Calculated properties

According to r²SCAN ΔSCF on r²SCAN+rVV10 geometries, a surface Si atom (bonded to 4 O, and to N of the adsorbate; 1.4 Å below the adsorbate-free surface's top heavy atom) beside intact adsorbed SiH3(NiPr2) on dehydrated a-SiO₂ (strained, exposed Si sites, 1.4 free OH nm⁻²) (coverage 0.69 per nm²) (remark: its lab check passed, but had no case like this; one small patch, and a learned potential made the glass; the surface is metastable, as it has a lower form; at best metastable, as a reacted form is lower) has a Si 2p3/2 binding energy (referenced to the vacuum level of the adsorbate-free surface, calibrated to one measured line) of 109.05 eV, a silicon 2p3/2 core-electron binding energy shift (ΔCEBE) from the same level in the substrate of 0.24 eV, an initial-state contribution to the Si 2p3/2 core-level shift relative to the substrate peak of 0.72 eV and a core-hole screening contribution to the Si 2p3/2 BE shift relative to the substrate signal of -0.48 eV.
According to r²SCAN-D4//ωB97X-D3(BJ), the gas-phase dissociation MoO2Et → Mo(O)Et + O (remark: not checked against measurements) has a bond dissociation energy at 0 K of 6.99 eV.
According to RPBE//rev-vdW-DF2, C₂H₆* → C₂H₅* + H* on Ir(211) has an ETS − E(gas-phase reactant) of 0.52 eV.
At the transition-state theory on optB88-vdW//r²SCAN+rVV10 level, butanethiol adsorbed on Ru(0001) with O adatoms occupying 25% of the hcp hollow sites in a (2×2) array (1.01 nm² cell) (remark: not checked against measurements) shows an Arrhenius Ea for molecular desorption at 250 °C of 1.64 eV, a log10 of the rate constant for non-dissociative desorption in s⁻¹ at 150 °C of -1.5, a log10 of the rate constant for non-dissociative desorption in s⁻¹ at 250 °C of 2.3, a log10 of the rate constant for non-dissociative desorption in s⁻¹ at 350 °C of 4.8 and a log10 of the rate constant for non-dissociative desorption in s⁻¹ at 450 °C of 6.6.
According to PBEsol (partly with r²SCAN force constants) + T-matrix and Boltzmann transport, Pt_Si in beta-N₄Si₃ (space group #176) (charge -4, Pt relaxed off the site, no free-carrier scattering, 1e20 defects/cm³, averaged over directions) (remark: the same calculation in r2SCAN missed its lab check on dopants that give free carriers; this method makes the pure crystal's conductivity far too high) has a κL (300 K, defect mass perturbation only) of 57.2 W/m-K.
According to DD-PBE0, O interstitial in low-density amorphous InGaZnO₄ (5.53 g/cm³) (at a site where it rests at charge 0 as a peroxide ion, with O bonded to Zn at 1.96 Å, In at 2.13 Å, and O bonded to In at 2.18 Å, In at 2.24 Å, In at 2.33 Å) (remark: a learned potential made the glass; not checked against measurements, and a related check on crystals missed; one site in one model; includes a lasting rearrangement of the glass) has a (0/2-) CTL below the CBM of 1.14 eV and a (0/2-) CTL above the VBM of 2.53 eV.
At the r²SCAN+rVV10 level, polar orthorhombic HfO₂ containing Ce on 12.5% of the cation sites in a planar arrangement, adjacent cation planes normal to the b axis being filled in turn (stress-free, Hf28Ce4O64 cell) (remark: not checked against measurements) shows a Hill bulk modulus, BH of 220 GPa and a Hill shear modulus, GH of 108 GPa.
At the transition-state theory on r²SCAN+rVV10 level, tetraisopropoxohafnium adsorbed on a full inhibitor layer of butanethiol (bound by BuSH → C4H9* + S* + ½ H2; 2.7 per nm²) on clean tungsten (110) surface (1.48 nm² cell, gas at 10 Pa) (remark: not checked against measurements; with estimated vibrations) shows a log10 of the equilibrium fractional coverage by the intact molecule at 250 °C, ignoring reactions of -7.3.
According to HSE06 on r²SCAN+rVV10 geometries, polar orthorhombic (Pca21) ZrO2 with Mg on 3.12% of the cation sites and compensating vacancies on 1.56% of the O sites ((001) film at -1% biaxial strain, one quasi-random Zr31MgO63 cell, uniform polarization reversal with oxygen crossing the cation planes, through Pbcm) (remark: not checked against measurements) has an activation barrier for ferroelectric switching of 151.1 meV per formula unit.
According to optB88-vdW//rev-vdW-DF2, CH₂C(O)CHCO(ads) → CH₂C(CH)O(ads) + CO(ads) on Ni(111) (remark: not checked against measurements) has a ΔEr (each adsorbed species calculated separately) of -0.40 eV.
According to r²SCAN+rVV10, a substrate-free ZrO₂ film 7 cation layers thick, cut parallel to the (210) plane of the antipolar Pbca crystal (indexed on a 10.1 × 5.3 × 5.1 Å cell, bare) (remark: not checked against measurements) has a surface energy (mean of both faces) of 1.95 J/m^2, an energy with respect to the bulk monoclinic (P21/c) phase of 666.2 meV per cation, an energy of the parent bulk crystal relative to the bulk monoclinic (P21/c) phase of 21.0 meV per cation and an absolute vacuum-level difference between the two surfaces of 0.13 eV.
According to DFT (LDA), α-PbO2-type TiO2 with 2 Bi for Ti and 1 O vacancy in 8 formula units (lowest arrangement found, stress-free) (remark: the same calculation in r2SCAN+rVV10 missed its lab check; the α-PbO2-type cell is probably only metastable; the α-PbO2-type cell is partly reconstructed; these methods wrongly put other TiO2 phases below rutile; the α-PbO2-type cell's phonons weren't tested) has an energy relative to rutile of -126.1 meV per formula unit.
According to DFT-r2SCAN, Na on Ta's site in amorphous Ta2N (mean over sites) (remark: not checked against measurements; a learned potential made the glass; only 1 site gave a value; sites were chosen for an easy hop of the host's atom) has an Eb(solute–V_Ta), neighbouring pair, positive for attraction of 1.76 eV.
At the r²SCAN-D4//ωB97X-D3(BJ) level, InBr⁻ formation by electron attachment to gas-phase InHBr with loss of a neutral hydrogen atom (remark: not checked against measurements) shows an Eth (thermochemical, 0 K) of 0.30 eV.
At the B2GP-PLYP-D3(BJ)//ωB97X-D3(BJ) level, the gas-phase ion-pair formation e⁻ + GaBr3(py) → GaBr2(py)⁺ + Br⁻ + e⁻ (py: pyridine) (remark: not checked against measurements) shows an Eth (thermochemical, 0 K) of 6.54 eV.
At the scalar-relativistic Hartree-Fock level, an isolated pair of neutral Ti and Ta atoms (lowest electronic state found, relative to the separate atoms) (remark: not checked against measurements) shows an interaction energy at a separation of 0.3 Å of 9013.5 eV, an interaction energy at a separation of 0.35 Å of 6005.7 eV, an interaction energy at a separation of 0.4 Å of 4097.3 eV, an interaction energy at a separation of 0.45 Å of 2852.9 eV, an interaction energy at a separation of 0.5 Å of 2038.7 eV and an interaction energy at a separation of 0.6 Å of 1113.1 eV.
According to scalar-relativistic MP2, an isolated neutral Zn–Lu atom pair (lowest electronic state found, classical scattering by the repulsive part of the potential, by centre-of-mass energy) (remark: not checked against measurements; less sure, as one determinant describes the pair poorly) has a momentum transfer cross-section σmt at a collision energy of 100 eV of 4.28 Å².
According to PBEsol ΔSCF on r²SCAN+rVV10 geometries, a C atom (bonded to H and 2 C; one of 4 alike) of intact adsorbed MgCp2 on amorphous HfO₂ bearing 6.7 OH groups per square nanometer (coverage 0.84 per nm²) (remark: its lab check passed, but had no case like this; one small patch, and a learned potential made the glass; partly dissociated, with a bond stretched by over 18%) has a C 1s binding energy (referenced to the vacuum level of the adsorbate-free surface, calibrated to one measured line) of 287.88 eV.
According to LAK, Mg₃Pd (space group #185) (r2SCAN structure) has a ballistic conductance per unit area across the (0001) plane of 0.607 ×10¹⁵ S/m², a ballistic conductance per unit area across the (101̄0) plane of 0.547 ×10¹⁵ S/m², a ballistic conductance per unit area across the (112̄0) plane of 0.561 ×10¹⁵ S/m² and a ballistic conductance per unit area across the (101̄1) plane of 0.590 ×10¹⁵ S/m².
At the r²SCAN+rVV10 on rescaled PBEsol geometries level, the (1 1 -1) surface of MoSi2 (C11b structure, unreconstructed, vicinal to (110), second lowest-energy edge termination in PBEsol at midway chemical potentials, whose least coordinated atom is Si with 5 neighbours, stoichiometric) (remark: not checked against measurements) shows a surface energy of 2.77 J/m^2.
At the LAK with a full core hole on r²SCAN geometries level, an O atom (of a hydroxyl; neighbours Ga at 2.07 Å (which has 5 O), In at 2.23 Å (6 O), In at 2.25 Å (5 O); H at 0.978 Å; 0.98 Å from the defect) at interstitial H (charge +1; as a hydroxyl; nearest metals Ga at 2.5 Å, In at 2.7 Å, Zn at 2.7 Å, In at 2.9 Å and Ga at 2.9 Å) in non-crystalline In–Ga–Zn oxide with [In]:[Ga]:[Zn] = 1:2:1 (1 eV broadening, energy scale calibrated to ZnO's measured peak) (remark: not checked against measurements; a learned potential made the glass) shows an O K-edge XANES peak height (absolute cross section, peak 1 of 3) of 1.28 Mb, a maximum cross-section σ_max of O K-edge absorption peak 2 of 3 of 1.07 Mb and an oxygen K-edge X-ray absorption cross section at peak 3 of 3 of 0.48 Mb.
According to r²SCAN+rVV10, a Ti atom (bonded to 4 Cl, and to Co and 2 Si of the surface) of intact adsorbed TiCl4 on bare CoSi2(111), ending in a Si-Co-Si trilayer (coverage 0.91 per nm²) (remark: at best metastable, as a reacted form is lower) has a smallest bonded Ti–Cl distance of 2.22 Å, a longest Ti-Cl bond distance of 2.47 Å, a Ti(adsorbate)-Co(surface) bond distance of 2.43 Å, a length of the shortest bond from titanium to surface silicon of 2.89 Å, a largest Ti(adsorbate)–Si(surface) bond distance of 2.90 Å and a perpendicular height above the outermost heavy atom of the adsorbate-free substrate of 2.0 Å.
According to ωB97M(2)//PBE0-D3(BJ), the gas-phase reaction Sb(NEt2)3 + H2O → Sb(NEt2)2(OH) + HNEt2 (remark: not checked against measurements) has a molar enthalpy of reaction, Δ_rH_m, at 298 K of -28.5 kJ mol⁻¹.
According to PBE0-D3(BJ), the gas-phase reaction [LuBr3]2 → 2 LuBr3 (remark: not checked against measurements) has a dissociation enthalpy ΔH at 298 K of 209.7 kJ mol⁻¹ and a reaction entropy at a temperature of 298 K and a pressure of 1 bar of 179 J/(mol K).